Calculated properties

[r2SCAN+rVV10] orthorhombic ZrTeS4 (space group Pmn21, orthorhombic): average net Bader charge per Zr atom = 2.18 e, average net Bader charge per Te atom = 1.31 e, average net Bader charge per S atom = -0.87 e
[r²SCAN] rhombohedral Mg3Cu8Ga intermetallic (space group R3m, rhombohedral): average net Bader charge per Mg atom = 1.58 e, average net Bader charge per Cu atom = -0.58 e, average net Bader charge per Ga atom = -0.10 e
[r²SCAN] tetragonal Ba2Mg3In5 intermetallic (space group P-4m2, tetragonal): average net Bader charge per Ba atom = 1.20 e, average net Bader charge per Mg atom = 0.66 e, average net Bader charge per In atom = -0.88 e
[r2SCAN+rVV10] triclinic PbC12N4H10Cl2 (space group P-1, triclinic): average net Bader charge per Pb atom = 1.32 e, average net Bader charge per C atom = 0.29 e, average net Bader charge per N atom = -1.08 e, average net Bader charge per H atom = 0.10 e, average net Bader charge per Cl atom = -0.70 e